{"formula": "SnZr2HfO8", "sg": "Amm2", "xc": "DFT-PBE", "average electron effective mass [m₀]": 0.54}